Calculated properties

Sc2PSe [No. 59] was studied in GGA-PBEsol, where its lowest optical phonon at the zone centre (negative if imaginary) equals 95.26 cm⁻¹.
epsilon-FeSi (P = 4 GPa) was studied in r²SCAN, where its lowest optical phonon at the zone centre (negative if imaginary) equals 236.2 cm⁻¹.
CoRbO2 [No. 194] was studied in r²SCAN, where its lowest optical phonon at the zone centre (negative if imaginary) equals 75.72 cm⁻¹.
Within r²SCAN, Fe5Y3O12 [No. 230] is found to have a lowest optical phonon at the zone centre (negative if imaginary) of 95.92 cm⁻¹.
C6H10O3 [No. 145] (P = 2 GPa) was studied in rVV10, where its lowest optical phonon at the zone centre (negative if imaginary) equals 40.26 cm⁻¹.
Within SevenNet-0 (machine-learned potential), Pd5Co2Mn [No. 65] is found to have a lowest optical phonon at the zone centre (negative if imaginary) of -47.69 cm⁻¹.
TlPd6Sb [No. 123] was studied in PET-OMAD-S (machine-learned potential), where its lowest optical phonon at the zone centre (negative if imaginary) equals 71.51 cm⁻¹.
Ca4P2ClI [No. 166] was studied in PET-OMat-S+D3(BJ) (machine-learned potential), where its lowest optical phonon at the zone centre (negative if imaginary) equals 57.53 cm⁻¹.
Ni4Pd3Mn [No. 139] was studied in PET-OMat-S (machine-learned potential), where its lowest optical phonon at the zone centre (negative if imaginary) equals 113.9 cm⁻¹.
Within SevenNet-l3i5 (machine-learned potential), Pu2SOBr2 [No. 115] is found to have a lowest optical phonon at the zone centre (negative if imaginary) of -109.8 cm⁻¹.
boron subarsenide (B6As) (+0.75% [0001]/[11-20] shear strain) was studied in GGA-PBEsol, where its lowest optical phonon at the zone centre (negative if imaginary) equals 222.9 cm⁻¹, its mean electronic relative permittivity equals 7.752 and its long-wavelength refractive index (mean over directions) equals 2.784.
Within PET-OMat-S (machine-learned potential), V2WTaC4 [No. 12] is found to have a lowest optical phonon at the zone centre (negative if imaginary) of -97.51 cm⁻¹.